DFT results

LaOs2Zn2C (space group P4/mmm) by r²SCAN → density of states within about 0.2 eV of the Fermi level 0.531 states/eV per atom
L12 Pt3V, at 3 GPa by LDA (remark: doubtful) → mean Fermi velocity 2.503 10⁵ m/s
Mo3S7SeV (space group Cm, monoclinic), on the lattice of TaMo3S7Se by r²SCAN+D3(BJ) → density of states within about 0.4 eV of the Fermi level 0.282 states/eV per atom
Hf4Mn (space group Ibam, orthorhombic), -0.5% biaxial strain in the (001) plane by r²SCAN → density of states within about 0.2 eV of the Fermi level 0.988 states/eV per atom, spin polarisation near the Fermi level -6.59 %, largest spin moment on one atom 1.756 μB
CoGe3Ni5 (space group Amm2, orthorhombic) by PBEsol → formation energy -0.32 eV/atom
CuS (space group C2/m) by PET-MAD-S 1.6 (machine-learned potential) → formation energy -0.22 eV/atom [observed: CuS (hexagonal, P63/mmc): formation enthalpy = -53 kJ/mol]
Fe5NiPt4 (space group P4/mmm, tetragonal) by r²SCAN → lattice constant a 2.701 Å, lattice constant c 18.39 Å, density 13.85 g/cm³, mean distance to the nearest neighbour 2.634 Å
Co7In (space group Fm-3m, cubic) by PBEsol+SOC → magnetic moment 1.35 μB/atom
Br2Cl2CuTl2 (space group I4/mmm, tetragonal), -1% biaxial strain in the (110) plane by PBEsol → computed band gap 0.00 eV
Ag4CuNiSn2 (space group Pm, monoclinic) by PET-OMat-S (machine-learned potential) → bulk modulus 80 GPa
MgGa2SnN4 (space group Pmm2) by PBEsol → elastic Debye temperature 524.6 K
Co3FeSc2 (space group R-3m, rhombohedral), +0.8% biaxial strain in the (0001) plane by MACE-MPA-0 (machine-learned potential) → energy relative to the unstrained cell 1.121 meV/atom, mean in-plane stress, positive in tension 1.584 GPa
Al4CoCu3Ta4 (space group Amm2, orthorhombic), at 20 GPa by MS-PBEl → density of states within about 0.4 eV of the Fermi level 0.659 states/eV per atom
Hf4MoNb4 (space group I4/mmm, tetragonal), +2.4% uniaxial strain along [100], other dimensions held by PET-OMAD-S (machine-learned potential) → energy relative to the unstrained cell 4.868 meV/atom, uniaxial stress, positive in tension 3.436 GPa
BeCd3Te4 (space group P-4m2, tetragonal) by SevenNet-0 (machine-learned potential) → volume 32.4 Å³/atom
Cl6HPd (space group C2/m, monoclinic) by rev-vdW-DF2 → formation energy -0.37 eV/atom